Computed values

Compound	Symmetry	System	Functional	Density of states within about 0.2 eV of the Fermi energy [states/eV per atom]
Pb2GeSn	Pmm2	at 3 GPa	PBEsol	0.221